crystal, symmetry, case, theory, remark, result
cleavage of the SiH–O bond in gas-phase Si(O)H, -, -, r2SCAN-D4//ωB97X-D3(BJ), not checked against measurements, dissociation energy at 0 K 6.23 eV
"Si(100)-(2×1), with one Cl on each dimer atom", -, "C atom (in C4H10Al; bonded to 3 H and C; one of 2 alike) of reacted AlEt3 (split into C4H10AlCl (with Cl from the slab, with no bond to the surface) and C2H5 (on Si)), coverage 0.85 per nm²", PBEsol ΔSCF on r2SCAN+rVV10 geometries, not checked against measurements; other products may be lower, C 1s chemical shift ΔE_b against C with 3 H and one C as neighbours in a free triethylaluminium (TEAl) molecule -0.94 eV
(0001) surface of β-Si₃N₄ with 6.0 NH₂ nm⁻² and 6.0 NH nm⁻², -, "etch step (*N)2SiF2 + Cl2(g) → (*N)SiClF2 + *NCl (Cl2 breaking the Si-N back bond; once the site has reacted with 1 HF; the site also has a dative bond to *NH2), 1.50 nm² cell", HSE06-D3(BJ)//r2SCAN+rVV10, r2SCAN+rVV10 missed its lab check on barriers; a higher saddle may lie on the way; a lower path may exist, ΔE‡ relative to the adsorbed state 1.50 eV; E_TS relative to the separated reactants 1.08 eV; reverse activation barrier relative to an intermediate 1.18 eV; largest cumulative energy rise between any state and a later one on the reaction pathway 1.50 eV
gaseous IrCl3(NH2)⁻, -, "triplet, anion of: amidotrichloroiridium", ωB97X-D3(BJ), a ground state's spin is unsure, maximum bond angle θ(Cl-Ir-N) 180 degrees
clean tungsten (110) surface, -, "ordered monolayer of the phosphonic acid C8H19O3P (R-PO(OH)2 → RPO3H* + ½ H2, R = octyl), 4.04 molecules per nm², 2 per cell", r2SCAN+rVV10 on rev-vdW-DF2 geometries, this kind of calculation missed its lab check; such changes were mostly too negative, coating-induced work function change -3.03 eV
SiH₂Cl₂(ads) on bare β-phase Ga₂O₃(010), -, "coverage 0.73 per nm², intact", r2SCAN+rVV10, "not checked against measurements; the surface is metastable, as it has a lower form; at best metastable, as a reacted form is lower in r2SCAN+rVV10", adsorption energy (negative if bound) -2.14 eV
gas-phase dissociative electron attachment e⁻ + NiH(dmap) → NiH⁻ + dmap, -, dmap: 1-dimethylamino-2-propoxo, B2GP-PLYP-D3(BJ)//ωB97X-D3(BJ), not checked against measurements; a ground state's spin is unsure, thermodynamic energy threshold E_thr at 0 K 3.85 eV
titanium disilicide, #70, "C54 structure, axes b < a < c, in tension along [010], other stresses relaxed", r2SCAN, -, "ε_trans (⊥ load, ⊥ [100]) at ε_axial = +15% -2.6 %; ε_trans (⊥ load, ⊥ [100]) at ε_axial = +17.5% -3.1 %; ε_trans (⊥ load, ⊥ [100]) at ε_axial = +20% -3.5 %; ε_trans (⊥ load, ⊥ [100]) at ε_axial = +22.5% -3.9 %"
formation of a rearranged SiCl₃SiClSiCl₃⁺ ion via e⁻ + Si₃Cl₈ → SiCl₃SiClSiCl₃⁺ + Cl + 2e⁻ in the gas phase, -, parent molecule: octachlorotrisilane, ωB97M-V//ωB97X-D3(BJ), not checked against measurements, thermodynamic energy threshold E_thr at 0 K 11.93 eV
amorphous InGaZnO4 (cooled at 3 K/ps), -, "In atom (bonded to 6 O at 2.17 to 2.45 Å), defect-free, quenched sample 8", LAK on r2SCAN geometries, "such values missed their lab check, which had only other elements; a learned potential made the glass", indium-115 quadrupolar coupling C_Q -129 MHz
"dissociative electron ionisation of an isolated Mo(CO)(PF₃) molecule into Mo(PF₃)⁺, neutral CO and 2 outgoing electrons", -, -, PBE0-D3(BJ)//ωB97X-D3(BJ), not checked against measurements; a ground state's spin is unsure, thermodynamic energy threshold E_thr at 0 K 8.16 eV
dicopper oxide, #224, cobalt at the copper position (Co_Cu), HSE06, -, "closest cobalt–oxygen distance, charge state +1 1.84 Å; displacement of Co from the lattice site in charge state +1 0.00 Å; closest cobalt–oxygen distance, charge state 0 1.83 Å; displacement of Co from the lattice site in charge state 0 0.00 Å"
TiN(111) with a full monolayer of O at the next-layer N lattice sites and 1/3 ML H bonded to O, -, "full inhibitor layer of bis(dimethylamino)dimethylsilane (bound by SiMe2(NMe2)2 + H* → SiC4H12N* + C2H7N), 1.62 nm² cell, 1.8 molecules per nm²", optB88-vdW//r2SCAN+rVV10, r2SCAN+rVV10 missed its lab check on layers' densities and losses; sensitive to the site; some protons have moved; this layer may not form, average reaction energy per molecule -1.35 eV; ΔE for re-adding the most weakly bound molecule to the layer -0.76 eV
hexagonal La2O3, P-3m1, interstitial Ag, r2SCAN, the spin is unsure; a lower state may be missing, "no. of unpaired electrons for defect charge +3 2; no. of unpaired electrons for defect charge +2 1; no. of unpaired electrons for defect charge +1 0.0; no. of unpaired electrons for defect charge -1 0.0; Ag site-projected magnetic moment inside the PAW augmentation sphere, defect charge +3 0.44 Bohr magnetons; Ag site-projected magnetic moment inside the PAW augmentation sphere, defect charge +2 0.27 Bohr magnetons"
clean (001) face of HfO₂ in the monoclinic phase, -, "surface Hf atom (bonded to 6 O; 0.8 Å below the adsorbate-free surface's top heavy atom) beside intact adsorbed acetic acid, coverage 0.95 per nm²", r2SCAN ΔSCF on r2SCAN+rVV10 geometries, "its lab check passed, but had no case like this; the surface is metastable, as it has a lower form; its calibration, in a metal, may not carry over; at best metastable, as a reacted form is lower; a bond of the surface opens; less sure for a transition metal in a compound", "Hf 4f7/2 binding energy (referenced to the vacuum level of the adsorbate-free surface, calibrated to one measured line) 22.28 eV"
diamond-cubic germanium, -, "platinum substitutional (Pt_Ge), neutral, 1e20 defects/cm³", PBEsol (partly with r2SCAN force constants) + T-matrix and Boltzmann transport, "the same calculation in r2SCAN missed its lab check; rough, as its electronic state depends on the k-points; the host's gap nearly or wholly closes in this functional; rough, as an atom is too loosely held to be harmonic; the force constants are rough", average inverse relaxation time for phonon-defect scattering at 0.5 THz (force-constant change ΔK only) 47 ns⁻¹; average inverse relaxation time for phonon-defect scattering at 1 THz (force-constant change ΔK only) 45 ns⁻¹; average inverse relaxation time for phonon-defect scattering at 1.5 THz (force-constant change ΔK only) 26 ns⁻¹; average inverse relaxation time for phonon-defect scattering at 2 THz (force-constant change ΔK only) 57 ns⁻¹; average inverse relaxation time for phonon-defect scattering at 3 THz (force-constant change ΔK only) 65 ns⁻¹; average inverse relaxation time for phonon-defect scattering at 4 THz (force-constant change ΔK only) 8.9 ns⁻¹